CuAl3 intermetallic in P-3m1 was studied in DFT (PBEsol), where its bulk modulus equals 96 GPa.
Within RPBE, La2Rh2Li intermetallic in P4/mbm is found to have a bulk modulus of 61 GPa.
Within PET-OMat-S (machine-learned potential), Ga3Al3P2N4 in Cm is found to have a bulk modulus of 133 GPa.
NbVW2 intermetallic in Cm was studied in DFT (PBE), where its bulk modulus equals 237 GPa.
Y3GaP4 (yttrium gallium phosphide) in Pm-3m (in the unit cell of Y3InP4) was studied in r2SCAN meta-GGA, where its bulk modulus equals 77 GPa.
Ni2AuSn intermetallic in Fm-3m was studied in r2SCAN meta-GGA, where its bulk modulus equals 166 GPa.
Within PET-OMat-S (machine-learned potential), GeSi4C5 in I-4m2 is found to have a bulk modulus of 199 GPa.
half-Heusler LuAuSn was studied in PET-OMAD-S (machine-learned potential), where its bulk modulus equals 91 GPa.